Simulation summary

[r2SCAN meta-GGA] orthorhombic Mg2 Sn2 Y1 (Cmcm, orthorhombic): wavelength (dip in reflectance) = 660 nm, reflectance (dip in reflectance) = 59 %
[r2SCAN meta-GGA] tetragonal La1 Ni4 Sn2 (I4/mcm, tetragonal): absorption of a small sphere in water (400 to 700 nm) = 16 μm²/μm³, absorption of a small sphere in water (700 to 1350 nm) = 6.1 μm²/μm³